First-principles data

Al3In2As3P2 (space group Imm2) by r2SCAN => energy of formation -0.54 eV per atom
SnAgCa2 (space group Fm-3m) by rev-vdW-DF2 => volume 26.1 Å³ per atom